1. a-InGaZnO4 obtained at a quenching rate of 270 K ps⁻¹, O atom (bonded to 1 Ga and 2 Zn; to 2 Ga and 2 Zn without the defect; 3.16 Å from the defect) at an O vacancy (charge +2; the missing O was bonded to 1 In, 1 Ga and 1 Zn; nearest metals Zn at 2.1 Å, In at 2.5 Å, Ga at 3.0 Å, Ga at 3.1 Å and Ga at 3.5 Å): LAK on r2SCAN geometries (remark: such values missed their lab check; a learned potential made the glass) NQCC C_Q for ¹⁷O 4.59 MHz